DFT results

Compound, Space group, Case, Theory, Remark, Result, experiment
Sc₂FeZn₄Ge₂, No. 139, ferromagnetically ordered, DFT-r2SCAN, -, lattice parameter a 3.905 Å; c 19.95 Å; mass per unit volume 6.031 g/cm³; average nearest-neighbour interatomic distance 2.599 Å, -
Ru₄Rh₂NiAl₇, No. 12, P = 3 GPa, DFT-r2SCAN, -, lattice parameter a 12.51 Å; unit-cell edge length b 4.171 Å; c 8.843 Å; mass per unit volume 7.934 g/cm³; average nearest-neighbour interatomic distance 2.528 Å; minimum distance from Ru to its nearest neighbors 2.518 Å, -
Ca2N2Br, C2/c, +0.5% biaxial strain in the (010) plane, DFT-r2SCAN, -, lattice parameter a 14.49 Å; unit-cell edge length b 3.920 Å; c 6.573 Å; mass per unit volume 3.430 g/cm³; average nearest-neighbour interatomic distance 2.029 Å; minimum distance from Ca to its nearest neighbors 2.237 Å, -
HfNb₄CN₄, No. 160, -, DFT-PBEsol, -, lattice parameter a 3.128 Å; c 38.15 Å; mass per unit volume 9.523 g/cm³; average nearest-neighbour interatomic distance 2.192 Å, -
ScCo₂C, No. 180, -, DFT-r2SCAN, -, lattice parameter a 4.706 Å; c 7.046 Å; mass per unit volume 6.444 g/cm³; average nearest-neighbour interatomic distance 2.051 Å; minimum distance from Sc to its nearest neighbors 2.630 Å; longest Sc–X distance (X = first-shell neighbor) 2.868 Å, -
CeCu₂Si₂, No. 139, -, DFT-PBEsol, -, lattice parameter a 4.040 Å; c 9.731 Å; mass per unit volume 6.763 g/cm³; average nearest-neighbour interatomic distance 2.511 Å, "a = 4.1, c = 9.94 Å (ThCr2Si2 type)"
TaMnIr₂, No. 47, P = 2 GPa, DFT-PBEsol, not the ground state, lattice parameter a 3.749 Å; unit-cell edge length b 3.865 Å; c 3.880 Å; mass per unit volume 18.32 g/cm³; average nearest-neighbour interatomic distance 2.692 Å; minimum distance from Mn to its nearest neighbors 2.692 Å, -
VFe₂Al, No. 123, -, DFT-r2SCAN, -, lattice parameter a 2.839 Å; c 5.662 Å; mass per unit volume 6.900 g/cm³; average nearest-neighbour interatomic distance 2.438 Å, -